Simulation summary

We ran r2SCAN on Cu₈GaAl₂ [C2/m] and found that its interband ε2 (3 eV) is 11 and its interband ε2 (5 eV) is 7.1.
We ran r2SCAN on Sr₃Ir₂C [C2/c] and found that its interband ε2 (0.5 eV) is 54, its interband ε2 (0.75 eV) is 19, its interband ε2 (1 eV) is 13, its interband ε2 (1.25 eV) is 10, its interband ε2 (1.5 eV) is 9.7 and its interband ε2 (2 eV) is 7.5.
We ran r2SCAN on Ag₅Au₂Zn [Pbam] and found that its interband ε2 (3 eV) is 2.5 and its interband ε2 (5 eV) is 4.3.
We ran r2SCAN on YNiAl₂ [Cmmm] and found that its interband ε2 (3 eV) is 8.7 and its interband ε2 (5 eV) is 8.4.